DFT results

FeSi-type cobalt monosilicide, +3% biaxial strain in the (110) plane
functional: N12
energy relative to the unstrained cell: 22.41 meV/atom
mean in-plane stress, positive in tension: 10.86 GPa

orthorhombic trifluoromethyl iodide in Cmc21, #36, +0.75% biaxial strain in the (010) plane
functional: rev-vdW-DF2
energy relative to the unstrained cell: 0.035 meV/atom
mean in-plane stress, positive in tension: 0.089 GPa

antifluorite magnesium methanide, -1% uniaxial strain along [111]
functional: PET-OMat-S (machine-learned potential)
energy relative to the unstrained cell: 0.507 meV/atom
uniaxial stress, positive in tension: -1.190 GPa

HfZrI4Cl2 in C2, +1% biaxial strain in the (001) plane
functional: rev-vdW-DF2
energy relative to the unstrained cell: 0.300 meV/atom
mean in-plane stress, positive in tension: 0.210 GPa

SnGeSe2 in C2/m, -2% uniaxial strain along [0001]
functional: TM
energy relative to the unstrained cell: 1.649 meV/atom
uniaxial stress, positive in tension: -1.162 GPa

coesite (silicon dioxide) in C2/c, #15, +2% biaxial strain in the (100) plane, other dimensions held
functional: Vashishta (force field)
energy relative to the unstrained cell: 2.764 meV/atom
mean in-plane stress, positive in tension: 1.795 GPa

double perovskite Br6Cs2NaY, +1.6% biaxial strain in the (001) plane
functional: BLYP
energy relative to the unstrained cell: 2.025 meV/atom
mean in-plane stress, positive in tension: 0.497 GPa

magnesium dichloride, 2D slab, +1% biaxial strain in its plane
functional: PET-MAD-S 1.6 (machine-learned potential)
energy relative to the unstrained cell: 1.224 meV/atom
mean in-plane stress, positive in tension: 0.501 N/m

tetragonal CdPb4Te5 in I4/mmm, #139, +1% biaxial strain in the (001) plane
functional: PET-OMAD-S (machine-learned potential)
energy relative to the unstrained cell: 2.149 meV/atom
mean in-plane stress, positive in tension: 1.044 GPa

Ba2BiTaO6 in C2/m, +1.5% biaxial strain in the (010) plane
functional: DFT (PBEsol)
energy relative to the unstrained cell: 4.766 meV/atom
mean in-plane stress, positive in tension: 3.408 GPa

orthorhombic IrRu5 in Cmmm, #65, -3% biaxial strain in the (001) plane, other dimensions held
functional: PET-OMAD-S (machine-learned potential)
energy relative to the unstrained cell: 64.83 meV/atom
mean in-plane stress, positive in tension: -28.10 GPa

orthorhombic Cu4Ge4Y3 in Immm, #71, +3% uniaxial strain along [001], other dimensions held
functional: PET-OMat-S (machine-learned potential)
energy relative to the unstrained cell: 9.042 meV/atom
uniaxial stress, positive in tension: 5.209 GPa

monoclinic As4Ba2In2Sr in C2/m, #12, +1.6% biaxial strain in the (001) plane
functional: r2SCAN meta-GGA
energy relative to the unstrained cell: 3.794 meV/atom
mean in-plane stress, positive in tension: 1.279 GPa

monoclinic ordered Ga0.375Al0.625As in Cm, #8, +0.75% uniaxial strain along [001]
functional: GFN1-xTB (tight binding)
energy relative to the unstrained cell: 0.309 meV/atom
uniaxial stress, positive in tension: 0.587 GPa

CsMnCl3 in Pm-3m, +3% biaxial strain in the (001) plane, other dimensions held
functional: PET-OMat-S (machine-learned potential)
energy relative to the unstrained cell: 10.19 meV/atom
mean in-plane stress, positive in tension: 1.831 GPa

tetragonal Hf2Ir3MoTi2 in I-4m2, #119, +1% biaxial strain in the (001) plane
functional: r2SCAN meta-GGA
energy relative to the unstrained cell: 3.815 meV/atom
mean in-plane stress, positive in tension: 4.051 GPa

CeNi2P2 in I4/mmm, -1.6% biaxial strain in the (100) plane
functional: r2SCAN meta-GGA
energy relative to the unstrained cell: 7.164 meV/atom
mean in-plane stress, positive in tension: -5.030 GPa

hexagonal Pb3Ti5 in P63/mcm, #193, +2.4% uniaxial strain along [0001], other dimensions held
functional: PET-OMat-S (machine-learned potential)
energy relative to the unstrained cell: 5.852 meV/atom
uniaxial stress, positive in tension: 3.797 GPa

cubic ruthenium metal in Fm-3m, #225, -0.5% biaxial strain in the (111) plane
functional: MACE-MPA-0 (machine-learned potential)
energy relative to the unstrained cell: 1.717 meV/atom
mean in-plane stress, positive in tension: -3.965 GPa

LaAu6Si2 in P4/mmm, +0.8% biaxial strain in the (001) plane
functional: CHGNet 0.3.0 (machine-learned potential)
energy relative to the unstrained cell: 0.254 meV/atom
mean in-plane stress, positive in tension: 0.251 GPa

GaBiS in C2/m, +1% biaxial strain in the (100) plane, other dimensions held
functional: r²SCAN+D3(BJ)
energy relative to the unstrained cell: 0.942 meV/atom
mean in-plane stress, positive in tension: 0.664 GPa

rhombohedral CGe6Si3 in R3m, #160, +2.4% biaxial strain in the (0001) plane
functional: PET-MAD-S 1.6 (machine-learned potential)
energy relative to the unstrained cell: 12.65 meV/atom
mean in-plane stress, positive in tension: 4.049 GPa

Cr3Au5 in Cmmm, -3% biaxial strain in the (001) plane
functional: PET-OMat-S (machine-learned potential)
remark: not the ground state
energy relative to the unstrained cell: 15.71 meV/atom
mean in-plane stress, positive in tension: -5.118 GPa

tetragonal Co2Ga2Yb in I4/mmm, #139, -3% biaxial strain in the (001) plane
functional: MACE-MPA-0 (machine-learned potential)
energy relative to the unstrained cell: 10.22 meV/atom
mean in-plane stress, positive in tension: -3.239 GPa

rock-salt SrO in Fm-3m, +1% biaxial strain in the (110) plane
functional: rigid-ion Morse (force field)
energy relative to the unstrained cell: 1.449 meV/atom
mean in-plane stress, positive in tension: 1.345 GPa

tetragonal InSb2Sn in P4/mmm, #123, -2% biaxial strain in the (001) plane
functional: HISS
remark: doubtful
energy relative to the unstrained cell: 12.31 meV/atom

monoclinic CoFe9Pt2 in C2/m, #12, +4.5% biaxial strain in the (001) plane
functional: SevenNet-l3i5 (machine-learned potential)
energy relative to the unstrained cell: 37.73 meV/atom
mean in-plane stress, positive in tension: 10.06 GPa

tetragonal FeMnNbSc in P42/mmc, #131, +3% biaxial strain in the (001) plane
functional: PET-OMat-S (machine-learned potential)
energy relative to the unstrained cell: 22.03 meV/atom
mean in-plane stress, positive in tension: 7.491 GPa

monoclinic SSe5SnZr2 in Cm, #8, +1.6% biaxial strain in the (001) plane
functional: BEEF-vdW
energy relative to the unstrained cell: 3.728 meV/atom
mean in-plane stress, positive in tension: 1.293 GPa

trigonal ordered CdSe0.5Te0.5 in P3m1, #156, +3% biaxial strain in the (11-20) plane
functional: bond-order (force field)
energy relative to the unstrained cell: 11.78 meV/atom
mean in-plane stress, positive in tension: 2.051 GPa

Ta4SnC2As in P-6m2, +1.6% biaxial strain in the (0001) plane
functional: CHGNet 0.3.0 (machine-learned potential)
energy relative to the unstrained cell: 1.568 meV/atom
mean in-plane stress, positive in tension: 1.080 GPa

cubic F3HLi4 in Pm-3m, #221, +0.75% uniaxial strain along [111]
functional: r2SCAN meta-GGA
energy relative to the unstrained cell: 0.101 meV/atom
uniaxial stress, positive in tension: 1.276 GPa